Computed values

1. tetragonal Ba2ScFeO6 [P4/mmm], collinear up-up-down state: PBEsol largest spin moment on one atom 2.447 μB, density of states within about 0.4 eV of the Fermi level 0.428 states/eV per atom, spin polarisation near the Fermi level -2.50 %
2. monoclinic TiMo4 [C2/m]: EAM (force field) volume 16 Å³ per atom